First-principles data

HSE06 hybrid DFT gives NaGaTe2 [C2/m] a calculated band gap of 0.00 eV.

PET-OMat-S (machine-learned potential) predicts that the neutral Vac_{Se} defect in MnBi₂Se₄ [I4₁/amd] (28 atoms per supercell, pure elements as reference) has a formation energy of 1.78 eV.

DFT (PBEsol) predicts that a thin film exposing the (101̄0) face of La₆GaSb₂ (around 15 Å in thickness, indices relative to the ordered structure's axes, outermost La exchanged for Ce) has a net magnetic moment of 0.32 μB per atom.

r²SCAN+D3(BJ) predicts that Ca₄AgCuN₂ [Amm2] has a formation energy of -0.66 eV per atom.

DFT-LDA predicts that the Nb_{W} defect in W₃Ru [Pm3̄n] (1 out of 24) (remark: doubtful: it includes the strain energy of another functional's geometry) has a substitution energy of -0.30 eV.

DFT (PBEsol) predicts that a (110) slab of La₂ScAg [P4mm] (15.1 Å thick) has a work function of 3.09 eV.

DFT (PBEsol) predicts that MgHgZn6S4Te4 [Pm] has a volume of 24.6 Å³ per atom.

vdW-DF-C09 predicts that Zn₃CuO₄ [Pm3̄m] has a transverse speed of sound in a polycrystal of 3.291 km/s and an elastic Debye temperature of 519.1 K.

r2SCAN meta-GGA predicts that Zn₃Sn₂SiO₉ [C2] has a formation energy of -1.80 eV per atom.

DFT (PBEsol) gives the (001) surface of Au3CuIn [P21/c] (4.2 Å film) a surface energy of 0.97 J/m².

r2SCAN meta-GGA predicts that Zn substituting for Cu in Ti4Cu2O [Fd-3m] (1 in 8) has a lattice constant a of 11.41 Å, a mean distance from the doped site to its 12 nearest neighbours of 2.723 Å and a change in volume per atom of 0.479 %.

BLYP predicts that a (110) slab of NbW₂Ge₂Si₄ [I4mm] (4.6 Å thick) has a work function of 3.96 eV.

EAM (force field) predicts that WPd₂Pt₆ [Immm] has a volume of 15.2 Å³ per atom.

HSE06+D3(BJ) gives Br substituting for Se (site 4 of 4) in Pt5SSe4Te5 [P3m1] (1 in 12) a density of states within about 0.4 eV of the Fermi level of 0.295 states/eV per atom.

rSCAN gives rocksalt indium monoselenide [Fm3̄m] a density of states within about 0.4 eV of the Fermi level of 0.424 states/eV per atom.

HSE06 hybrid DFT gives rocksalt magnesium selenide a calculated widest gap near the Fermi level of 2.662 eV and a calculated gap between filled and empty levels of 2.662 eV. Experiment gives MgSe (zinc blende, F-43m) a band gap of 4.05 eV (300 K).

MACE-MPA-0 (machine-learned potential) gives the H_{O} defect in Ba₃SiO [Imma] (1 out of 6) a substitution energy of 4.88 eV.

PET-OMat-S (machine-learned potential) predicts that the Al_{Si} defect (site 2 of 3) in Ca₂Ir₃PtSi₄ [C222] (1 out of 12) has a substitution energy of -0.05 eV.

r2SCAN meta-GGA predicts that Sn3Si2CGe4 [C2] has a formation energy of 0.18 eV per atom.

r2SCAN meta-GGA gives Be3CdZn3S7 [R3m] a lattice constant a of 3.689 Å and a lattice constant c of 64.43 Å.

r2SCAN meta-GGA gives In₃Au₂Sb₅ [C2/m] a mean distance from Sb to its 6 nearest neighbours of 2.975 Å.

DFT (PBEsol) gives a neutral Pd vacancy in Ta2PdC [R-3m] (28-atom cell) a density of states within about 0.4 eV of the Fermi level of 0.537 states/eV per atom.

r2SCAN meta-GGA predicts that a (001) slab of CaNi₄Ge₆ [I4̄2m] (8.7 Å thick) has a density of states within about 0.2 eV of the Fermi level of 0.410 states/eV per atom.

r2SCAN meta-GGA predicts that the Fe_{W} defect in wolframite nickel tungstate (1 out of 4) (remark: not the ground state) has a net spin moment of the cell of 10 μB and a largest spin moment on one atom of 2.565 μB.